Calculated properties

When magnesium on the boron site in monoclinic Al7BN8 (Cm, #8) (atomically ordered alloy, each species in equilibrium with its pure elemental phase) is calculated with HSE06 (remark: not checked against measurements), the formation energy with Fermi level in mid gap is -1.36 eV, the most stable charge with Fermi level in mid gap is -1 e, the formation energy with Fermi level at valence band top (charge 0) is 0.80 eV and the formation energy with Fermi level at valence band top (charge -1) is 1.17 eV.
When the reaction Al(acac)(CH3)* → Al(CH3)* + acac* on Al-terminated θ-CuAl2(001) (acac: acetylacetonate) is calculated with RPBE//rev-vdW-DF2 (remark: this method puts whole depositions too far uphill; the surface itself rearranges), the reaction energy (each species adsorbed separately) is 0.49 eV.
When gaseous BCl(AsH3)⁺ (doublet, cation of: (arsine)chloroboron) is calculated with ωB97X-D3(BJ), the B-Cl distance is 1.664 Å, the B-As distance is 2.052 Å and the As-B-Cl angle is 126 degrees.
We ran HSE06 on missing O atom with 2 H atoms added, near the boundary of amorphous SiO2 on amorphous InGaZnO4 (in the amorphous InGaZnO4, 0.7 Å away from interface 2) (remark: one site in one model) and found that its net spin moment (charge state 0) is 0.00 μB.
We ran transition-state theory on ωB97M(2)//PBE0-D3(BJ) on the gas-phase reaction Co(dmap)2 + H2O → Co(OH)(dmap) + Hdmap (dmap: 1-dimethylamino-2-propoxo) (remark: not checked against measurements; the saddle lies below the separated products; the products need a change of spin; the barrier from the reactants' complex may be much higher) and found that its log10 of the rate per molecule in s⁻¹ under 100 Pa of the co-reactant (200 °C) is -4.1, its log10 of the rate per molecule in s⁻¹ under 100 Pa of the co-reactant (300 °C) is -1.4 and its log10 of the rate per molecule in s⁻¹ under 100 Pa of the co-reactant (400 °C) is -0.5.
When the reaction Sc* + 3 F* + HCl(g) → Sc vacancy + ScF2Cl(g) + HF(g) at a top Sc atom (originally bonded to 5 F) on (100) ScF3 at the fivefold site (1.62 nm² surface cell) is calculated with RPBE//r2SCAN+rVV10 (remark: r2SCAN+rVV10 missed its lab check on which materials etch; the vacancy's form may be peculiar to r2SCAN+rVV10), the overall reaction energy per atom removed is 4.77 eV.
When the reaction Ru(chd)(CO)3 → Ru(chd)(CO)2* + CO (Ru(chd)(CO)3 = tricarbonyl(1,3-cyclohexadiene)ruthenium) at a full inhibitor layer of butylphosphonic acid (bound by BuPO3H2 + OH* → PC4H10O3* + H2O; 3.4 per nm²) on OH-terminated amorphous SiO2 (4.1 OH nm⁻²) (1.45 nm² slab cell, gas phase at 10 Pa) is calculated with transition-state theory on rev-vdW-DF2//r2SCAN+rVV10 (remark: not checked against measurements; from a constrained structure, not a true saddle; one patch of a glass that a learned potential made; the slab has a lower form; with estimated vibrations), the log10 of the rate constant of the reaction from the adsorbed state in s⁻¹ (250 °C) is -27.0.
We ran rev-vdW-DF2 on single S vacancy in a freestanding 1T-SnS2 monolayer (remark: not checked against measurements) and found that its formation energy when neutral (from α-S) is 1.58 eV, its formation energy when neutral (Sn-rich) is 1.02 eV and its formation energy when neutral (S-rich) is 1.58 eV.
When cubic PdAl2 (Fm-3m, #225) (DFT-r2SCAN optimised crystal structure) is calculated with r2SCAN + Boltzmann transport with a constant mean free path (remark: this method missed its lab check), the ordinary weak-field Hall coefficient at 295 K (negative if electron-like) is 0.535 ×10⁻¹⁰ m³/C.
When P42/nmc ZrO2 containing 1.56% uncompensated V_O per O site (coherent with the polar phase's (111) plane at 0% biaxial strain, in its own energetically preferred orientation, Zr32O63 simulation cell) is calculated with r²SCAN (remark: not checked against measurements), the mean optical permittivity is 5.27.
We ran ωB97M-V//ωB97X-D3(BJ) on the gas-phase dissociation Mo(OEt)⁻ → Mo⁻ + OEt (remark: not checked against measurements; a structure keeps a stray imaginary mode) and found that its dissociation energy at 0 K is 3.13 eV.
When the reaction RuCp2* → Ru(Cp)* + (Cp)* on Ru(0001) precovered with 5.0 O per nm² (1.59 nm² cell) is calculated with rev-vdW-DF2 (remark: this method missed its lab check on clean surfaces' barriers; DFT didn't follow the whole path), the activation barrier from the adsorbed reactant is 1.34 eV and the energy of the transition state relative to the gas-phase reactant is 0.31 eV.